Calculated properties

Within PBEsol, the (100) surface of GeSiO4 (Pmn21) (8.4 Å film) is found to have a surface energy σ of 2.26 J/m2.
WNb (Cmmm) was studied in PET-OMat-S (machine-learned potential), where its mean atomic volume equals 17.1 Å^3/atom.
A 2D sheet of 3R-molybdenum disulfide (1-layer) was studied in optB86b-vdW, where its conduction-band effective mass equals 0.48 m_e.
tetragonal lead titanate was studied in PBE, where its a-axis length equals 3.842 Å, its length of lattice vector c equals 4.760 Å, its density equals 7.163 g/cm³, its mean NN distance equals 1.993 Å and its ⟨d_NN⟩ for Ti equals 1.747 Å. Experimentally, PbTiO3 (P4mm) has a = 3.902, c = 4.156 Å (tetragonal perovskite, single crystal, 298 K, neutron diffraction) and a density of 7.95 g/cm³ (tetragonal, single crystal, 293 K).
The (0001) surface of Mn3Pt (P63/mmc) (7.9 Å film) was studied in PBE (remark: doubtful: it includes the strain energy of another functional's geometry), where its surface energy σ equals 2.46 J/m2.
Within PBEsol, a (001) surface slab of cobalt monosilicide (CoSi) (thickness ≈ 9 Å) is found to have a work function φ of 4.62 eV.
Within PBEsol, the point defect v_N^{0} in ScInNP (R3m) (supercell size: 28 atoms) is found to have an average outward displacement of the defect's nearest neighbors of 0.137 Å and a maximum host-atom displacement Δr_max of 0.553 Å.
The point defect Tl_Pb (site 3 of 3) in Pb3MgO4 (P4mm) (1 out of 12) was studied in LDA (remark: doubtful: it includes the strain energy of another functional's geometry), where its energy of substitution equals 1.47 eV.